Crystal  Symmetry  Case  Functional  Remark  Result
NaMgSO4F  C2/c  neutral Mg-on-S antisite, 32-atom cell  DFT (r2SCAN)  -  mean outward shift of the defect site's first shell of neighbours 0.024 Å; largest shift of a host atom 0.833 Å
TiPdIn  P63/mmc  neutral In-on-Ti antisite, 36-atom cell  DFT (r2SCAN)  -  mean outward shift of the defect site's first shell of neighbours 0.046 Å; largest shift of a host atom 0.225 Å
Cd₄MnSe₄Te  I4̄, No. 82  neutral Te-on-Se antisite defect, 30-atom supercell  hybrid DFT (HSE06)  -  mean outward shift of the defect site's first shell of neighbours 0.139 Å; largest shift of a host atom 0.178 Å
Ba4Ca3Mg  P4/mmm  neutral Ca vacancy (12-fold site), 32-atom cell  DFT (PBEsol)  -  mean outward shift of the defect site's first shell of neighbours -0.061 Å; largest shift of a host atom 0.136 Å
Ba3FeTa2O9  P-3m1  neutral Fe-on-Ta antisite, 30-atom cell  DFT (r2SCAN)  -  mean outward shift of the defect site's first shell of neighbours 0.072 Å; largest shift of a host atom 0.132 Å
CaMgY₂  P4mm, No. 99  neutral Y vacancy defect (next to 4 Mg and 8 Y), 32-atom supercell  DFT (r2SCAN)  -  mean outward shift of the defect site's first shell of neighbours -0.028 Å; largest shift of a host atom 0.246 Å
SrRuCoAs2  I-4m2  neutral Ru-on-Co antisite, 25-atom cell  DFT (r2SCAN)  -  mean outward shift of the defect site's first shell of neighbours 0.052 Å; largest shift of a host atom 0.081 Å
ordered Hg₀.₇₅Zn₀.₂₅Te  Amm2, No. 38  neutral Zn vacancy defect, 32-atom supercell  DFT (r2SCAN)  -  mean outward shift of the defect site's first shell of neighbours -0.107 Å; largest shift of a host atom 0.207 Å
Ti₃NbGe₅Si₃  P2, No. 3  neutral Si vacancy defect (next to 5 Ge, 1 Nb, 4 Si and 4 Ti), 36-atom supercell  DFT (r2SCAN)  -  mean outward shift of the defect site's first shell of neighbours -0.026 Å; largest shift of a host atom 0.167 Å
IrPdCuGa  F4̄3m, No. 216  neutral Pd vacancy defect, 32-atom supercell  DFT (r2SCAN)  -  mean outward shift of the defect site's first shell of neighbours -0.128 Å; largest shift of a host atom 0.133 Å
Ca2AsH  Cmcm  neutral As vacancy, 32-atom cell  DFT (r2SCAN)  -  mean outward shift of the defect site's first shell of neighbours -0.020 Å; largest shift of a host atom 0.186 Å
Ca₂Pt₃PdSi₄  C222, No. 21  neutral Pd-on-Ca antisite defect, 30-atom supercell  DFT (r2SCAN)  -  mean outward shift of the defect site's first shell of neighbours -0.019 Å; largest shift of a host atom 0.151 Å
In5Ga3Se4S4  P3m1  neutral Ga vacancy (site 2 of 3), 48-atom cell  rVV10  -  mean outward shift of the defect site's first shell of neighbours -0.150 Å; largest shift of a host atom 0.469 Å
Nb₁₄WZn  P4/mmm, No. 123  neutral W-on-Nb antisite defect (site 2 of 5), 32-atom supercell  DFT (r2SCAN)  -  mean outward shift of the defect site's first shell of neighbours -0.043 Å; largest shift of a host atom 0.048 Å
Ti₁₀PdSb₅  C2, No. 5  neutral Ti-on-Sb antisite defect (next to 2 Pd and 8 Ti), 32-atom supercell  DFT (r2SCAN)  -  mean outward shift of the defect site's first shell of neighbours -0.058 Å; largest shift of a host atom 0.098 Å
SnGe4Si9  R3m  neutral Si vacancy (site 3 of 9), 42-atom cell  DFT (r2SCAN)  doubtful: a label or description may not fit the structure that was computed  mean outward shift of the defect site's first shell of neighbours -0.546 Å